{"formula": "In₂NP", "sg": "P3m1, no. 156", "xc": "r2SCAN", "remark": "doubtful: it includes the strain energy of another functional's geometry", "formation energy [eV/atom]": -0.1}